Computed values

When hexagonal magnesium zirconium telluride (MgZrTe2) (P63/mmc, hexagonal) (at 2 GPa) is calculated with DFT-HSE06 (remark: doubtful: two programs disagree under PBEsol), the electron effective mass m* is 0.54 mₑ. We ran DFT-PBEsol on tetragonal Cs2GeCl5Br (I4mm, tetragonal) (uniaxial strain ∥ [001]: +3%) and found that its electron effective mass m* is 0.57 mₑ. When tetragonal MgGeZn2O4 (I-42m, tetragonal) is calculated with DFT-PBEsol, the electron effective mass m* is 0.81 mₑ. When tetragonal CdCs2GeTe4 (I-42m, tetragonal) is calculated with DFT-HSE06, the electron effective mass m* is 0.44 mₑ. When orthorhombic Ga5P3Se3 (Pmm2, orthorhombic) is calculated with GLLB-SC, the electron effective mass m* is 0.22 mₑ. When tetragonal barium copper oxide (BaCu2O2) (I41/amd, tetragonal) (lattice fixed to that of SrCu2O2) is calculated with optB88-vdW, the electron effective mass m* is 0.29 mₑ. We ran HSE06+D3 on triclinic C4H15B11Br6Ge (P-1, triclinic) and found that its electron effective mass m* is 0.98 mₑ. We ran DFT-PBEsol on orthorhombic PdCs2F3I (Amm2, orthorhombic) (remark: doubtful) and found that its electron effective mass m* is 1.25 mₑ.